Computed values

RPBE//r2SCAN+rVV10 run on pristine monoclinic HfO₂(1̄11), etch step NF3(g) → F (on 1 Hf) + NF2 (on 1 Hf) (NF3 breaking its N-F bond), cell area 1.31 nm² (remark: not checked against measurements) finished: activation energy from the adsorbed state = 0.36 eV, TS energy relative to separated reactants = 0.55 eV, overall activation barrier (maximum energy increase from any state to a subsequent one) = 0.55 eV
DFT (r2SCAN) run on a-InGaZnO₄ at a low density of 5.24 g/cm³, O atom (neighbours Zn at 1.92 Å (which has 3 O), In at 2.12 Å (5 O), In at 2.22 Å (5 O), In at 2.33 Å (6 O); 2.38 Å from the defect) at an O vacancy holding two H (charge +1; as two H on metals; the missing O was bonded to 2 In and 2 Zn; nearest metals In at 2.0 Å, In at 2.2 Å, Zn at 2.2 Å, Zn at 2.3 Å and Ga at 3.4 Å) (remark: a learned potential made the glass; this form is never the stable one in HSE06) finished: integrated s spin density within the atom's PAW sphere = 0.004 electrons, p-electron spin moment of the atom within its PAW sphere = 0.120 electrons